First-principles data

K4Pt (R-3m, No. 166)
functional: r2SCAN+rVV10
shear modulus: 3 GPa
Young's modulus: 8 GPa

YSc4O (Cmcm, No. 63)
functional: r2SCAN+rVV10
shear modulus: 43 GPa
Young's modulus: 108 GPa

yttrium diselenide (P4/nmm, No. 129)
functional: r²SCAN
width of the hyperbolic range of photon energy: 1.73 eV
chroma C*: 28
lightness L*: 63
redness a*: 17
yellowness b*: 23
least plasma energy over polarisations: 0.23 eV

Cs2Cl (R-3m)
functional: vdW-DF3-opt2
energy of formation: -1.39 eV per atom

YHf3S6 (C2/m), (131) surface
functional: r2SCAN+rVV10
work function: 3.68 eV

tetragonal praseodymium orthovanadate (I4_1/amd, No. 141)
functional: HSE
lattice thermal conductivity in its best direction at 300 K by the Boltzmann equation in HSE06: 10.51 W/(m K)

K3SbSe3 (P2_13, No. 198)
functional: r2SCAN+rVV10
density: 3.45 g/cm³
energy above competing phases: -93 meV/atom
cohesive energy: 3.08 eV/atom

Be2PtS3 (P-4m2, No. 115)
functional: HSE
computed least direct gap: 2.07 eV
computed band gap with spin-orbit coupling: 1.94 eV
density: 5.44 g/cm³
energy above competing phases: 7 meV/atom

TiTaRe2(221) (Fm-3m, No. 225)
functional: r²SCAN
surface energy: 3.52 J/m²

Mo3Al2Ge4 (C2, No. 5)
functional: r²SCAN
volume: 14.9 Å³ per atom

zinc orthotellurate (R-3, No. 148)
functional: r²SCAN
shear modulus: 39 GPa
Young's modulus: 107 GPa

MgNb2O4 (Pbcn, No. 60)
functional: r²SCAN
electronic permittivity: 8.18
lowest optical vibration at Γ: 72 cm⁻¹
highest vibration at Γ, with the longitudinal shift: 735 cm⁻¹